DFT results

crystal & space group & theory & C$_{13}$ [GPa] & C$_{33}$ [GPa] & C$_{44}$ [GPa] & Poisson's ratio (Hill) & v$_{L}$ (polycrystal) [km s⁻¹] & polycrystalline transverse sound velocity [km s⁻¹] \\
\hline
gold rhodium oxide AuRhO$_{2}$ & P6$_{3}$/mmc, #194 & DFT-PBEsol & 165.7 & 380.4 & 31.93 & 0.382 & 4.845 & 2.118 \\